Simulation summary

formula & space group & functional & shear modulus [GPa] & Young's modulus [GPa] \\
\hline
HgSH & #14 & r2SCAN+D4 & 7 & 19 \\